A Ga atom (bonded to 5 O; 2.81 Å from the defect) at an O vacancy (charge 0; the missing O was bonded to 1 In, 1 Ga and 1 Zn; nearest metals Ga at 1.8 Å, In at 2.1 Å, Zn at 2.4 Å, Ga at 2.8 Å and Ga at 3.2 Å) in glassy InGaZnO4 was studied in DFT (r2SCAN) (remark: such values missed their lab check; a learned potential made the glass; it may ionize in a larger cell), where its ⁷¹Ga quadrupolar coupling constant C_Q equals 19.3 MHz and its electric field gradient asymmetry parameter equals 0.06.

Within DFT (r2SCAN), Mo on Sc's site in ScAl7N8 (space group Cm) (an ordered alloy) (remark: the spin is unsure) is found to have a number of unpaired electrons in the +3 charge state of 0.0, a number of unpaired electrons in the +2 charge state of 1, a number of unpaired electrons in the +1 charge state of 2, a number of unpaired electrons in the -1 charge state of 0.0, a number of unpaired electrons in the -2 charge state of 5 and a m_loc(Mo), q = +2, PAW-sphere projection of 0.79 μB.

A C atom (in C4F6; bonded to F and 2 C, and to Si of the surface) of reacted hexafluorobutadiene (inserted into a surface Si-O bond) on dried amorphous SiO2, with strained, exposed Si and 1.4 free OH per nm² (coverage 0.69 per nm²) was studied in PBEsol ΔSCF on r2SCAN+rVV10 geometries (remark: not checked against measurements; one small patch, and a learned potential made the glass; the surface is metastable, as it has a lower form; other products may be lower), where its core-level C 1s binding-energy shift (relative to C bonded to 2 C and F in gaseous C4F6) equals -0.80 eV.

Within hybrid DFT (HSE06), substitutional gold in Si-I (q = -1) (remark: rough, as its electronic state depends on the k-points; the force constants are rough) is found to have a k_stretch(Au–Si) for the 4 nearest Si atoms of 6.9 eV/Å².

Within DFT (r2SCAN), interstitial N segregated to the NiAl(110)/3C-SiC(111) interface with Si termination of the SiC (one solute atom per 1.16 nm², with SiC strained 1.4% and -0.6% to fit a 10:14 surface-cell match at 10.9° rotation) (remark: not checked against measurements; an idealized interface, with no sites tried inside the SiC) is found to have a free-surface segregation energy (interstitial, bulk NiAl reference, solute on the NiAl fracture face, negative = binding) of -1.77 eV.

Br in place of one Si atom 4.5 Å below the Si-terminated hexagonal MoSi2(10-11) surface was studied in BEEF-vdW on rescaled rev-vdW-DF2 geometries (remark: the same calculation in rev-vdW-DF2 missed its lab check on pure metals), where its E_sub (Br from HBr(g) − ½H2(g), Si to Si(s)) equals 4.60 eV.

Within rev-vdW-DF2, a substitutional chlorine impurity on a host site 0.8 Å below the stepped (10-15) face of ruthenium (Cl displaced from the lattice site after relaxation) (remark: this method missed its lab check on pure metals; metastable, as the impurity lies lower away from the site) is found to have an E_sub (Cl from HCl(g) − ½H2(g), Ru to Ru(s)) of 0.08 eV and a segregation energy E_seg with respect to the same type of site at a depth of 3.9 Å (negative if this site is favoured) of -4.10 eV.

A free-standing (110) slab, 5.06 nm thick, of Cu (space group Fm-3m, no. 225) (decomposed using atomic-sphere projections, conduction along [1-10] at 300 K, film of 40 atomic planes) was studied in DFT (r2SCAN), where its G_layer/G_total (ballistic, layer 19 from the top) equals 2.5 % and its G_layer/G_total (ballistic, layer 20 from the top) equals 2.5 %.

thermal ALD of Mo on Mo(321) from MoCp(CO)2(NO), then O3 (doses: 10 Pa for 2 s then 100 Pa for 10 s, with 5 s purges) was studied in a mean-field microkinetic model on optB88-vdW//rev-vdW-DF2 (worse than guessing on published processes) (remark: this model missed its lab check; every site acts as a step edge in the model; the model has no sink for the precursor's carbon, so any that stays limits growth; saturation is unsure, as dense layers rebuild the surface; self-limited growth), where its net per-cycle Mo growth at 400 °C equals 5.0 atoms/nm².

The vacancy-hydrogen pair (v_Si–H_i) in 4H-SiC (space group P63mc, no. 186) (4H polytype, -3 charge state, Si site with 4 C neighbors at 1.88–1.89 Å) was studied in DFT (r2SCAN) (remark: such values missed their lab check), where its initial-state shift in C 1s core-electron binding energy (ΔCEBE) from its perfect-crystal value, for a single atom 1.5 Å from the defect center equals -1.56 eV, its initial-state shift in C 1s core-electron binding energy (ΔCEBE) from its perfect-crystal value, for a single atom 2.2 Å from the defect center equals -2.68 eV, its average change in carbon 1s binding energy from its perfect-crystal value for 2 atoms 2.3 Å from the defect center (initial-state approximation) equals -2.82 eV and its initial-state shift in C 1s core-electron binding energy (ΔCEBE) from its perfect-crystal value, for a single atom 3.0 Å from the defect center equals -1.23 eV.

Within scalar-relativistic r2SCAN, the Kr–Cd pair (neutral atoms, isolated) (lowest-energy spin-unrestricted solution found) is found to have a ⟨S²⟩ at 1.3 Å of 0.00, a ⟨S²⟩ at 1.4 Å of 0.00, a ⟨S²⟩ at 1.5 Å of 0.00, a ⟨S²⟩ at 1.6 Å of 0.00, a ⟨S²⟩ at 1.8 Å of 0.00 and a ⟨S²⟩ at 2 Å of 0.00.

Within HSE06-D3(BJ)//r2SCAN+rVV10, the reaction Si2H6(g) → Si2H5* + H* (dissociative adsorption) at the two atoms of one dimer (bare Si and bare Si) on bare Si(001)-2×1 surface with one Ga atom occupying the closest equivalent top-layer position that has no bond to the site (2.36 nm² surface cell) (remark: r2SCAN+rVV10 missed its lab check on barriers) is found to have a forward reaction barrier from the adsorbed state of 0.20 eV, an apparent activation energy (TS relative to the separated reactants) of -0.57 eV, a barrier for the reverse reaction of 2.18 eV and an energetic span of the reaction path (largest rise from any state to a later one) of 0.20 eV.

Within harmonic transition-state theory on RPBE//rev-vdW-DF2, Al(CH3)2Br(ads) → Al(CH3)Br(ads) + CH3(ads) on γ-TiAl(110) with Al termination (remark: the saddle has no imaginary mode on a rigid slab) is found to have a log10 of the forward rate constant in s⁻¹ at 200 °C of 12.4, a log10 of the forward rate constant in s⁻¹ at 300 °C of 12.4, a log10 of the forward rate constant in s⁻¹ at 400 °C of 12.4, a log₁₀(k_−1/s⁻¹), reverse step, per site with θ = 1 for each reacting adsorbate, T = 300 °C of 9.9 and a log10 of the reaction probability per incident gas molecule at 300 °C of -1.4.

Within rev-vdW-DF2//r2SCAN+rVV10, the reaction SiMe3(NMe2) → SiMe3* + NMe2* (SiMe3(NMe2) = (dimethylamino)trimethylsilane) on amorphous HfO2 slab terminated by 6.7 F per nm² (1.19 nm² supercell) (remark: r2SCAN+rVV10 missed its lab check on barriers; a lower path may exist; one patch of a glass that a learned potential made; the slab has a lower form) is found to have a transition-state energy relative to the adsorbed state of 1.46 eV and an apparent barrier (transition state vs. separated reactants) of 0.18 eV.

Interstitial argon in hexagonal BN was studied in DD-RSH-CAM, where its distance between Ar and its nearest neighbor B in the 0 charge state equals 2.55 angstrom.

Within HSE06 + transition-state theory with r2SCAN prefactors, H_i in a-Ga-Zn-O (Ga:Zn = 1:2) (model 4 (156 atoms/cell)) (remark: a learned potential made the glass; the activation energy is too high, to judge by measurements) is found to have a common logarithm of the defect's diffusion coefficient in cm² s⁻¹, charge state +1, 100 °C of -18.9, a common logarithm of the defect's diffusion coefficient in cm² s⁻¹, charge state +1, 200 °C of -15.2, a common logarithm of the defect's diffusion coefficient in cm² s⁻¹, charge state +1, 300 °C of -12.8 and a common logarithm of the defect's diffusion coefficient in cm² s⁻¹, charge state +1, 400 °C of -11.1.